Simulation summary

1. Au1 Ti1 Zn1 [#187]: r2SCAN E$_f$ -0.35 eV atom⁻¹
2. As1 Au1 Si1 [#160]: r2SCAN E$_f$ -0.10 eV atom⁻¹
3. Br2 Cl2 Re1 [#12]: r2SCAN+rVV10 E$_f$ -0.65 eV atom⁻¹
4. zirconium(II) bromide [#2]: r2SCAN+rVV10 E$_f$ -1.46 eV atom⁻¹ [experimental value: ZrBr2 (phase not stated): formation enthalpy -410 kJ/mol, or -1.42 eV/atom]
5. Mg2Ag4In [P1]: r2SCAN E$_f$ -0.08 eV atom⁻¹
6. Y4AuPSe2 [P2/m]: r2SCAN E$_f$ -1.71 eV atom⁻¹
7. CePd2Al2 [P4/nmm]: r2SCAN E$_f$ -0.86 eV atom⁻¹
8. Pr2Fe2Si2C [C2/m]: r2SCAN E$_f$ -0.51 eV atom⁻¹
9. Ga3 Ir1 Mg2 [#166]: r2SCAN E$_f$ -0.35 eV atom⁻¹
10. Ca3MnO4 [C2/m]: r2SCAN+U E$_f$ -2.94 eV atom⁻¹
11. RbAu2P [Cmcm]: r2SCAN+rVV10 E$_f$ -0.41 eV atom⁻¹
12. Co1 Ga1 Mn4 N2 [#187]: r2SCAN E$_f$ -0.32 eV atom⁻¹
13. Br6 Pu1 Sc1 Tl1 [#163]: r2SCAN+U E$_f$ -1.73 eV atom⁻¹
14. Ca1 Mn1 O1 Se1 [#36]: r2SCAN E$_f$ -2.12 eV atom⁻¹
15. La3 Zn2 [#139]: r2SCAN E$_f$ -0.27 eV atom⁻¹
16. As1 C1 Co1 Na2 O7 [#11]: r2SCAN+U E$_f$ -1.65 eV atom⁻¹
17. C2 N1 Se3 Zr6 [#12]: r2SCAN E$_f$ -1.42 eV atom⁻¹
18. Cu1 Mn1 O8 Pu2 [#65]: r2SCAN+U E$_f$ -2.23 eV atom⁻¹
19. Al3 Ca2 Ir1 [#194]: r2SCAN E$_f$ -0.65 eV atom⁻¹
20. Br6 Rb1 Ru1 Zn1 [#149]: r2SCAN+rVV10 E$_f$ -0.92 eV atom⁻¹
21. RhPt2Al2 [Cmmm]: r2SCAN E$_f$ -0.97 eV atom⁻¹
22. C1 Hf4 In2 N1 [#164]: r2SCAN E$_f$ -0.97 eV atom⁻¹
23. Ba2 Cl6 Li1 Na1 [#14]: r2SCAN+rVV10 E$_f$ -2.65 eV atom⁻¹
24. Pd1 Pt1 Zr4 [#124]: r2SCAN E$_f$ -0.65 eV atom⁻¹
25. Co1 Hf1 Y2 [#62]: r2SCAN E$_f$ 0.00 eV atom⁻¹
26. As1 Cr1 Li1 O1 [#51]: r2SCAN E$_f$ -1.24 eV atom⁻¹
27. Ba1 Ca3 Mg1 [#221]: r2SCAN E$_f$ 0.04 eV atom⁻¹
28. As3 La2 Mn1 Rh4 [#115]: r2SCAN E$_f$ -1.00 eV atom⁻¹
29. Cr1 V6 W5 [#71]: r2SCAN E$_f$ -0.04 eV atom⁻¹
30. Li1 Mo2 Np1 O8 [#5]: r2SCAN E$_f$ -2.53 eV atom⁻¹
31. Au1 Sb1 Se1 [#31]: r2SCAN+rVV10 E$_f$ -0.11 eV atom⁻¹
32. Mo10 O30 Tl3 [#12]: r2SCAN+U E$_f$ -1.85 eV atom⁻¹